compound, system, theory, remark, result
Na + S system (two neutral atoms in free space), "lowest electronic state found, spin-unrestricted", scalar-relativistic LDA, unlike r2SCAN's, net number of unpaired spins (0.2 Å apart) 3
first transition state in the aqueous cleavage of the Si-H bond of Si(OSiH3)(SiH3)(OH)-H (a cluster model of silicon with oxygen) by F⁻, "3 further explicit waters, etchant at 1 mol/L, associative path; at this point: Si-F forms", ωB97M-V/SMD//B3LYP-D4, -, Si-H Wiberg bond order (bond to the leaving group) 0.86; intrinsic atomic orbital charge on the central Si 1.24 e; intrinsic atomic orbital charge on the leaving H -0.21 e; Si-F Wiberg bond order (forming bond) 0.18